DFT results

r²SCAN gives a H–Al defect pair (H$_{i}$–Al$_{Ti}$) in rutile titanium(IV) oxide (charge 0, C1 symmetry, local vibrational mode: the highest of 2, mainly a stretch of O-H) (remark: the perfect host has unstable modes in r2SCAN) a fraction of the mode's kinetic energy localized on the defect's H atom of 0.94, a normalized kinetic energy distribution (KED) weight in the mode for a neighboring O atom 0.98 Å away from the defect's H of 0.06 and a tilt of the defect H atom's oscillation direction away from the c-axis of 89 deg.